DFT results

When the band of the bend of SiH bonded to three Si (2 modes per cell) at the reacting site after the step Si-H* + MoO2Cl2 → Si-MoO2Cl* + HCl on H-passivated Si(100)-2×1 surface made up of H–Si–Si–H dimers (1.2 nm² supercell) is calculated with rev-vdW-DF2 (remark: the product may have lower forms), the mean harmonic wavenumber weighted by IR intensity is 591 cm^-1.
When the band of the rock of CH3 bonded to N (the 3rd highest in wavenumber of 5 such; 2 modes per cell) at the reacting site after the step O-H* + SiMe2(NMe2)2 → O-SiMe(NMe2)2* + CH4 on α-cristobalite SiO2(101) with 4.9 single silanols per nm² (1.6 nm² cell) is calculated with rev-vdW-DF2 (remark: such values missed their lab check in r2SCAN+rVV10; the product may have lower forms), the mean harmonic wavenumber weighted by IR intensity is 1141 cm^-1.